Computed values

When Tl2HfI2Cl4 (C2/m) is calculated with r2SCAN+rVV10, the energy of formation is -1.5 eV per atom. When RbPHSe3 (C2/m, monoclinic) is calculated with r2SCAN+rVV10, the energy above hull is 2 meV/atom, the cohesive energy is 3.01 eV/atom and the density is 3.77 g/cm³. We ran DFT-r2SCAN on PdCu8 (I4/mmm, tetragonal) and found that its mean Bader charge (Pd) is -0.41 e and its mean Bader charge (Cu) is 0.05 e. We ran DFT-r2SCAN on La2Ni4Ge3Sb (P-4m2) and found that its reflectance (450 nm) is 40 %, its reflectance (550 nm) is 47 %, its reflectance (633 nm) is 47 % and its reflectance (650 nm) is 47 %. When Zr2Zn3Al (Fmmm, orthorhombic) is calculated with DFT-r2SCAN, the mean interband ε2 from 800 to 2500 nm is 24. We ran r2SCAN shifted to the HSE06 gap on BaOsO5 (Imm2, orthorhombic) and found that its refractive index at long wavelengths is 2.08, its electronic permittivity is 4.34, its refractive index at 589 nm is 2.21, its birefringence at long wavelengths is 0.280, its birefringence at 589 nm is 0.372 and its onset of direct absorption at 1 per μm is 2.81 eV. When K2MoAs2O9 (P21/c) is calculated with DFT-r2SCAN, the computed least direct gap is 3.10 eV. When Ba2CuMgMn2F14 (P-1, triclinic) is calculated with r2SCAN+U, the electron density of states mass is 8.7 m_e, the effective density of conduction states at 300 K is 6.5e+20 per cm³, the distance to the next conduction band of its spin is 0.00 eV, the distance to the conduction bottom of the other spin is 2.05 eV, the hole mass is 21 m_e and the hole density of states mass is 7.9 m_e. We ran r2SCAN+rVV10 on Ge2SeS (R3m) and found that its mean Bader basin volume (Ge) is 22.2 Å³, its mean Bader basin volume (Se) is 28.4 Å³ and its mean Bader basin volume (S) is 27.0 Å³. We ran DFT-HSE06 on TaVMoO6 (P-31c, trigonal) and found that its computed band gap is 0.7 eV. When Ta6RhIr5 (Immm, orthorhombic) is calculated with DFT-r2SCAN, the mean interband ε2 from 800 to 2500 nm is 13. We ran r2SCAN+U on Co15O28 (P-1, triclinic) and found that its nearest neighbours (Co–O) is 1.83 Å. We ran DFT-r2SCAN on Y5PdIn4 (P4/mmm, tetragonal) and found that its net moment is 0.0 μB per atom. When SrSe3 (Pc, monoclinic) is calculated with r2SCAN+rVV10, the hole mass (at 3° from a) is 0.19 m_e, the hole mass (at 3° from the normal to the ab plane) is 1.2 m_e and the hole mass (along b) is 1.3 m_e. When La2AgMnSe5 (Cmcm) is calculated with DFT-r2SCAN, the states at the Fermi level is 0.27 per eV per atom. When RbCuPdF5 (Pnma, orthorhombic) is calculated with r2SCAN+U, the net moment is 0.0 μB per atom.